First-principles data

According to GGA-PBEsol, monoclinic distrontium diphosphate (space group C2/m) ([001], [010] shear strain component = +3.38%) (remark: without LO-TO splitting) has a highest zone-center phonon of 1077 cm⁻¹.

At the GGA-PBEsol level, palladosilicide (dipalladium silicide) (remark: without LO-TO splitting) shows a highest zone-center phonon of 366 cm⁻¹.

At the CAM-B3LYP level, BaSr2MgSi2O8 (space group P-3m1) (on the lattice of BaCa2MgSi2O8) (remark: without LO-TO splitting) shows a highest zone-center phonon of 1076 cm⁻¹.

At the HSE level, tetragonal Ag2ZrSr (space group P4/mmm) (remark: without LO-TO splitting) shows a highest zone-center phonon of 139 cm⁻¹.

At the GGA-PBEsol level, orthorhombic CuRuIrTi (space group Pmmm) (remark: without LO-TO splitting) shows a highest zone-center phonon of 250 cm⁻¹.

At the PET-OMat-S (machine-learned potential) level, orthorhombic GaZnTiMg (space group Pmmm) (remark: without LO-TO splitting) shows a highest zone-center phonon of 307 cm⁻¹.

According to PET-OMat-S (machine-learned potential), cubic NiIrBa2O6 (space group Fm-3m) (+2% biaxial strain parallel to (001)) (remark: without LO-TO splitting) has a highest zone-center phonon of 689 cm⁻¹.

At the HSE level, cubic SnTi3 (space group Pm-3m) (remark: without LO-TO splitting) shows a highest zone-center phonon of 259 cm⁻¹.

At the SG4 level, rhombohedral ordered In0.4Ga0.6P0.2As0.8 (space group R3m) (remark: without LO-TO splitting) shows a highest zone-center phonon of 353 cm⁻¹.

At the GGA-PBEsol level, hexagonal CdCsP (space group P63/mmc) (remark: without LO-TO splitting) shows a highest zone-center phonon of 270 cm⁻¹.

According to r²SCAN, rhombohedral ordered In1.5Ga0.5S1.5Se1.5 (space group R3) (-2% biaxial strain parallel to (0001)) (remark: without LO-TO splitting) has a highest zone-center phonon of 300 cm⁻¹.

At the r²SCAN level, rhombohedral Ga7P5As2 (space group R3m) (remark: without LO-TO splitting) shows a highest zone-center phonon of 387 cm⁻¹.

At the HSE level, tetragonal Cu2CaSi2N (space group I4/mmm) (remark: without LO-TO splitting) shows a highest zone-center phonon of 1007 cm⁻¹.

At the MACE-MPA-0 (machine-learned potential) level, cubic AlTa6Ge (space group Pm-3) (remark: without LO-TO splitting) shows a highest zone-center phonon of 174 cm⁻¹.

According to HSE06+D3(BJ), MgAcSiBr (space group R-3m) (on the lattice of MgAcGeBr) (remark: without LO-TO splitting) has a highest zone-center phonon of 341 cm⁻¹.

At the GGA-PBEsol level, trigonal Nb2SrBa3O9 (space group P-3m1) (-4.5% biaxial strain parallel to (10-10), zero out-of-plane strain) (remark: without LO-TO splitting) shows a highest zone-center phonon of 891 cm⁻¹.

According to HSE, orthorhombic Pt2Ta (space group Cmcm) (-1.5% strain applied along the [100] axis) (remark: without LO-TO splitting) has a highest zone-center phonon of 192 cm⁻¹.

According to MACE-MPA-0 (machine-learned potential), orthorhombic ScBa2O3 (space group Immm) (+0.75% strain applied along the [001] axis) (remark: without LO-TO splitting) has a highest zone-center phonon of 377 cm⁻¹.

According to r²SCAN, triclinic calcium pyrovanadate (space group P-1) (remark: without LO-TO splitting) has a highest zone-center phonon of 946 cm⁻¹.

According to r²SCAN, tetragonal Cu2Ni (space group I4/mmm) (remark: without LO-TO splitting) has a highest zone-center phonon of 257 cm⁻¹.

According to r²SCAN, orthorhombic Bi3Zn4Ba2P (space group C222) (remark: without LO-TO splitting) has a highest zone-center phonon of 199 cm⁻¹.

At the HSE level, tetragonal Hg4SnSe5 (space group I-4) (remark: without LO-TO splitting) shows a highest zone-center phonon of 167 cm⁻¹.

At the MACE-MPA-0 (machine-learned potential) level, rhombohedral NiCoGe4 (space group R-3m) (pressure: 2.5 GPa) (remark: without LO-TO splitting) shows a highest zone-center phonon of 224 cm⁻¹.

According to PET-OMat-S (machine-learned potential), TiIrPtNi (space group Pmmm) (remark: without LO-TO splitting) has a highest zone-center phonon of 223 cm⁻¹.

At the HSE level, SrNb2Au2 (space group I4/mmm) (remark: without LO-TO splitting) shows a highest zone-center phonon of 174 cm⁻¹.

At the r²SCAN level, monoclinic AlB3PAs3 (space group Pm) (remark: without LO-TO splitting) shows a highest zone-center phonon of 678 cm⁻¹.

At the DFT-LDA level, tetragonal CoMo (space group P4/mmm) (remark: without LO-TO splitting) shows a highest zone-center phonon of 241 cm⁻¹.

At the PET-OMat-S+D3(BJ) (machine-learned potential) level, rhombohedral ordered In0.6Al0.4P0.6Sb0.4 (space group R3m) (remark: without LO-TO splitting) shows a highest zone-center phonon of 422 cm⁻¹.

At the GGA-PBEsol level, orthorhombic GaSc2N3 (space group Pmmm) (remark: without LO-TO splitting) shows a highest zone-center phonon of 674 cm⁻¹.

According to GGA-PBEsol, orthorhombic Zn2CdBeS4 (space group Amm2) (remark: without LO-TO splitting) has a highest zone-center phonon of 492 cm⁻¹.

At the MACE-MPA-0 (machine-learned potential) level, triclinic TeSe3O (space group P1) (+2% biaxial strain parallel to (010)) (remark: without LO-TO splitting) shows a highest zone-center phonon of 532 cm⁻¹.

According to GGA-PBEsol, tetragonal AlTi2NbB (space group P4/mmm) (remark: without LO-TO splitting) has a highest zone-center phonon of 738 cm⁻¹.